DFT results

compound, case, functional, remark, result
amorphous HfO2 surface with an OH density of 6.7 nm⁻², "reaction HfCl4 → HfCl3* + Cl* at a full inhibitor layer of butyltrihydroxysilane (bound by Si(nBu)(OH)3 + OH* → SiC4H11O3* + H2O; 4.2 per nm²), 1.19 nm² supercell", optB88-vdW//r2SCAN+rVV10, not checked against measurements; one patch of a glass that a learned potential made; the reference layer relaxed to a lower form, reaction energy (from the separated reactants to the adsorbed products) 0.03 eV
amorphous SiO2 with 4.1 OH per nm², "reaction O-[C10H23Si]* + Hf(NMe2)4 → O-Hf(NMe2)3* + [C10H23Si]NMe2 (Hf(NMe2)4 = tetrakis(dimethylamido)hafnium) at a full inhibitor layer of (dimethylamino)dimethyl(octyl)silane (bound by SiMe2(nOct)(NMe2) + H* → SiC10H23* + C2H7N; 2.8 per nm²), less one molecule per cell,, 1.45 nm² cell", r2SCAN+rVV10, not checked against measurements; one patch of a glass that a learned potential made; other bonds change too; the reference layer relaxed to a lower form; the slab has a lower form, reaction energy (from the separated reactants to the adsorbed products) -0.59 eV
Si0.5Ge0.5(100)-(2×1):H (1 H per dimer atom), "reaction Si-H* + Si3H8 → Si-SiH(SiH3)2* + H2, 1.22 nm² supercell", r2SCAN+rVV10, not checked against measurements; one random arrangement of the alloy, reaction energy (from the separated reactants to the adsorbed products) -0.54 eV; reaction energy (from the separated reactants to the separated products) -0.49 eV; desorption energy of the gaseous product 0.05 eV
clean TiN (100) facet, "reaction [C7H6O]* + Ru(tmm)(CO)3 → [C7H6O]Ru(tmm)(CO)2* + CO (Ru(tmm)(CO)3 = tricarbonyl(trimethylenemethane)ruthenium) at a full inhibitor layer of benzaldehyde (bound by benzaldehyde → benzaldehyde*; 2.2 per nm²), less one molecule per cell,, 1.78 nm² supercell", optB88-vdW//r2SCAN+rVV10, not checked against measurements, reaction energy (from the separated reactants to the adsorbed products) 0.15 eV